Simulation summary

| formula | space group | system | functional | remark | result |
|---|---|---|---|---|---|
| SrLa₂HfO₆ | R3 | - | DFT-HSE06 | - | calculated largest spacing between adjacent energy levels near the Fermi level 5.709 eV; calculated occupied-unoccupied gap 5.709 eV |
| CuZn₂GaSe₄ | R3m | - | DFT-PBEsol | - | cell length a 3.986 angstrom; c lattice constant 38.77 angstrom |
| orthorhombic SiS2 | Ibam | - | DFT (LDA) | - | calculated largest spacing between adjacent energy levels near the Fermi level 2.391 eV; calculated occupied-unoccupied gap 2.391 eV |
| CaPdZn₂Ge | C2 | Au_{Zn} center (5-fold site), sublattice concentration 1/10 | DFT-r2SCAN | doubtful: the cells may differ in a second way, such as a distortion that only some of them made, so their differences needn't come from the stated change | near-Fermi-level density of states (DOS, window half-width ≈ 0.4 eV) 0.395 states/eV per atom |